First-principles data

Q: What does r2SCAN+rVV10 with HSE06 band edges give for N incorporated on the Se sublattice (N_Se) in AgLaBaSe2S [Cmcm] (remark: further charges may be stable)?
A: The emission bandwidth at 300 K for electron capture by a center of charge 0 is 0.37 eV.

Q: What does r²SCAN give for a (001)-oriented surface of Sn5InMg4 [P4/mmm] (Sn-terminated, with Mg, Sn, Mg, Sn, Mg, Sn and Mg beneath and, on the other side, In-terminated, with Sn beneath)?
A: The average surface energy is 0.28 J/m^2 and the average tensile surface stress (τ_11 + τ_22)/2 is 0.6 N/m.

Task: estimate the r²SCAN result for a neutral vacant Ga site (Va_Ga) in strontium thiogallate [Cccm] (Ga-rich).
Answer: E_form 5.1 eV

Q: What does r2SCAN with HSE06 band edges give for interstitial F (F_i) in Mg2BO3F [Pnma] (remark: further charges may be stable)?
A: The (0/1-) defect level above the top of the valence band is 2.53 eV and the (0/1-) defect level below the bottom of the conduction band is 4.01 eV.

Task: estimate the HSE06 result for a (10-2)-oriented surface of Rb2LiLaB2O6 [P21/c] (Li-terminated, with O beneath, from the bulk band edges).
Answer: ionisation energy 5.6 eV

Q: What does HSE06 give for Ti_i migration in lanthana [P-3m1] (hexagonal, charge state +2, unpaired electrons: 2) (remark: The lowest form's or the saddle's largest moves, in the smaller cell and then in HSE06, add up to over 0.8 Å, so HSE06's value is less sure)?
A: The migration energy barrier E_m parallel to the (0 0 1) plane is 1.44 eV.

Task: estimate the r²SCAN result for a (001)-oriented surface of NiMoWB2 [Imm2] (Mo-terminated, with W beneath and, on the other side, NiB2-terminated, with W beneath).
Answer: average surface energy 3.66 J/m^2 and average tensile surface stress (τ_11 + τ_22)/2 3.4 N/m

Q: What does r2SCAN+rVV10 give for ZrS2Cl2 [C2/m]?
A: The area-normalized exfoliation energy is 14.3 meV/Å^2, the exfoliation energy is 54 meV atom⁻¹, the ionization potential of the 2D sheet is 6.48 eV and the E_vac − E_CBM (monolayer) is 4.55 eV.